LaMgSn2 in P4/mmm; DFT-r2SCAN; nearest neighbours (La–Sn): 3.33 Å; nearest neighbours (Mg–Sn): 3.33 Å
Pr$_3$Tl in Pm$\bar{3}$m; DFT-r2SCAN; nearest neighbours (Pr–Pr): 3.56 Å; nearest neighbours (Pr–Tl): 3.56 Å
VPd2Au5 in Pbam; DFT-r2SCAN; nearest neighbours (Pd–Au): 2.79 Å; nearest neighbours (V–Au): 2.80 Å
MnNi$_9$Zr$_2$ in P4/mmm; DFT-r2SCAN; nearest neighbours (Mn–Ni): 2.51 Å; nearest neighbours (Ni–Ni): 2.51 Å; nearest neighbours (Zr–Ni): 2.60 Å
Co$_6$V$_7$ in R$\bar{3}$m; DFT-r2SCAN; nearest neighbours (V–V): 2.23 Å; nearest neighbours (Co–Co): 2.29 Å; nearest neighbours (V–Co): 2.32 Å
Ba$_2$In$_4$MgZn$_3$ in P$\bar{4}$m2; DFT-r2SCAN; nearest neighbours (Zn–In): 2.73 Å; nearest neighbours (Mg–In): 2.86 Å; nearest neighbours (Ba–Zn): 3.61 Å
HgLiTe$_2$Tl in C2/m; r²SCAN+rVV10; nearest neighbours (Hg–Te): 2.74 Å; nearest neighbours (Li–Te): 2.74 Å; nearest neighbours (Tl–Te): 3.37 Å
NiRu$_2$Zr$_3$ in P4/mmm; DFT-r2SCAN; nearest neighbours (Zr–Ni): 2.79 Å; nearest neighbours (Zr–Ru): 2.82 Å
In$_2$IrNd in Cmcm; DFT-r2SCAN; nearest neighbours (Ir–In): 2.78 Å; nearest neighbours (Nd–Ir): 2.99 Å
HfZrAs2S2 in Imm2; DFT-r2SCAN; nearest neighbours (As–As): 2.41 Å; nearest neighbours (Hf–S): 2.57 Å; nearest neighbours (Zr–S): 2.60 Å
Ni5IrZn4 in P4/mmm; DFT-r2SCAN; nearest neighbours (Ni–Zn): 2.49 Å; nearest neighbours (Ni–Ir): 2.58 Å
Ca$_2$Pd$_3$Y in Cmmm; DFT-r2SCAN; nearest neighbours (Y–Pd): 2.93 Å; nearest neighbours (Ca–Pd): 3.01 Å